Simulation summary

- CH₃CH₂I* → C₂H₅* + I* on Ru(0001) precovered with 1.3 dmpd nm⁻², 1.59 nm² cell, dmpd: 2,4-dimethylpentadienyl: harmonic transition-state theory on rev-vdW-DF2 (remark: this method missed its lab check on clean surfaces' barriers; further bonds break past the saddle) log10 of the forward rate constant in s⁻¹ at 200 °C 11.8, log10 of the forward rate constant in s⁻¹ at 300 °C 12.0, log10 of the forward rate constant in s⁻¹ at 400 °C 12.2, log10(k_rev/s⁻¹) at 300 °C, per site at unit coverages -1.4